First-principles data

NiTaTi2 in P4/mmm, no. 123, fixed Ti2MoNi cell | HSE06 hybrid DFT | density of states within about 0.2 eV of the Fermi level: 0.856 states/eV per atom | mean Fermi velocity: 4.522 10⁵ m/s
InAsO4 in I4_1/amd, no. 141 | DFT-LDA | shear modulus (Hill average): 59.56 GPa | Young's modulus (Hill average): 159.1 GPa | elastic constant C11: 246.5 GPa | elastic constant C12: 66.50 GPa | elastic constant C13: 128.9 GPa
ZrMoS4 in Pm, +1.5% biaxial strain in the (001) plane | rVV10 | lowest optical phonon at the zone centre (negative if imaginary): 103.1 cm⁻¹
ordered LuIn0.5Ga0.5N2 in Amm2, no. 38 | mBEEF | energy of formation: -0.91 eV per atom
GeSi3O8 in Cmmm | r2SCAN-L | computed band gap: 4.25 eV
Al2InN3 in I-4m2, no. 119, at 5 GPa | ωB97X | computed band gap: 8.26 eV
AuPS2 in Cm, no. 8 | r2SCAN+D3(BJ) | energy of formation: -0.21 eV per atom
In2Al5As4Bi3 in R3m, no. 160 | DFT (PBEsol) | volume: 28.0 Å³ per atom